DFT results

We ran HSE06+D3 on Ba2Sr2Cu2MgScO5TeSeF in P4/nmm, no. 129 and found that its computed least direct gap is 2.50 eV, its computed band gap with spin-orbit coupling is 2.33 eV, its density is 5.93 g/cm³ and its energy above competing phases is 67 meV/atom.
When MgSi2B12 in C2/m, no. 12 is calculated with r2SCAN meta-GGA, the density is 2.48 g/cm³, the energy above competing phases is -27 meV/atom and the cohesive energy is 5.82 eV/atom.
We ran r2SCAN+rVV10 on Ba2InAsTe2 in Pnma, no. 62 and found that its magnetic moment is 0.00 μB per atom.
We ran r2SCAN meta-GGA on Co6AlGe in P4/mmm, no. 123 and found that its volume is 11.3 Å³ per atom.
We ran G0W0@r2SCAN on PbTi2O6 in C2/m, no. 12 and found that its computed band gap by G0W0 is 2.28 eV.
When the (11-21) facet of LuAl3Te6 in P-31c, no. 163 is calculated with r2SCAN+rVV10, the surface energy is 0.42 J/m².
When the (211) facet of Th2Pd6B in Fm-3m, no. 225 is calculated with r2SCAN meta-GGA, the surface energy is 1.15 J/m².
When the neutral Va_S defect in Ca8As2S5 in P21/c, no. 14 is calculated with r2SCAN meta-GGA, the change of the net moment by a vacancy is 0.00 μB.
When MgAu2HfO4 in Pbcn, no. 60 is calculated with r2SCAN meta-GGA, the density is 10.13 g/cm³, the energy above competing phases is 64 meV/atom and the cohesive energy is 5.43 eV/atom.
We ran r2SCAN+rVV10 on Rb6ZnAs2Te in R-3m, no. 166 and found that its volume is 43.2 Å³ per atom.
When Mg5Ta4O15 in P1, no. 1 is calculated with HSE06 hybrid DFT, the computed band gap is 5.19 eV.
We ran HSE06 hybrid DFT on BiIn7Ga16N24 in Pm, no. 6 and found that its magnetic moment is 0.00 μB per atom.
We ran r2SCAN meta-GGA on MoReSi3 in I4mm, no. 107 and found that its formation energy is -0.28 eV per atom.
When CsPt3O6 in Cmcm, no. 63 is calculated with r2SCAN meta-GGA, the magnetic moment is 0.00 μB per atom.
When Ca4CdO5 in C2/m, no. 12 is calculated with r2SCAN meta-GGA, the shear modulus is 76 GPa and the Young's modulus is 188 GPa.
We ran r2SCAN meta-GGA on WMoPt4 in Pmmm and found that its volume is 15.1 Å³ per atom.
We ran HSE06 hybrid DFT on GaAs3O6 in P31c and found that its computed least direct gap is 5.00 eV, its density is 3.13 g/cm³ and its energy above competing phases is 35 meV/atom.
When GeMoO4 in P21/c, no. 14 is calculated with r2SCAN+U, the density is 6.18 g/cm³ and the energy above competing phases is 22 meV/atom.
We ran r2SCAN meta-GGA on RuO4 in C2/c and found that its volume is 15.6 Å³ per atom.
When TaAsO4 in Pna21, no. 33 is calculated with r2SCAN meta-GGA, the volume is 13.3 Å³ per atom.
We ran r2SCAN meta-GGA on La11Rh4In9 in Cmmm, no. 65 and found that its shear modulus is 27 GPa and its Young's modulus is 70 GPa.
When Rh4PdCu4Zn7Ge2 in P4/mmm is calculated with r2SCAN meta-GGA, the density is 9.65 g/cm³, the energy above competing phases is 53 meV/atom, the cohesive energy is 3.63 eV/atom and the states at Fermi level is 0.28 per eV per atom.
When the (0001) surface of BaLa2O4 in P63mc is calculated with r2SCAN+rVV10, the surface energy is 0.53 J/m².
We ran r2SCAN meta-GGA on WFeAl4 in P4/mmm and found that its magnetic moment is 0.00 μB per atom.
We ran r2SCAN meta-GGA on Ni5Pt3 in Cmmm, no. 65 and found that its volume is 12.6 Å³ per atom.
When Y6WO12 in R-3 is calculated with HSE06 hybrid DFT, the computed least direct gap is 4.60 eV and the computed band gap with spin-orbit coupling is 4.44 eV.
We ran r2SCAN meta-GGA on Pb3SiO5 in P21, no. 4 and found that its shear modulus is 29 GPa and its Young's modulus is 68 GPa.
We ran r2SCAN meta-GGA on the (041) facet of CuGa2O2(AsO4) in C2/c, no. 15 and found that its surface energy is 0.62 J/m².
When Li3Ba3YSc2O9 in C2221, no. 20 is calculated with r2SCAN+rVV10, the shear modulus is 65 GPa and the Young's modulus is 163 GPa.
When Cu2Nb3O10 in Pbcn, no. 60 is calculated with r2SCAN meta-GGA, the energy above competing phases is 43 meV/atom and the states at Fermi level is 0.26 per eV per atom.
We ran r2SCAN meta-GGA on the (100) surface of Ti2CN in I41/amd and found that its work function is 3.31 eV.
When LaV3O9 in Pna21, no. 33 is calculated with DFT (PBEsol), the formation energy is -2.57 eV per atom.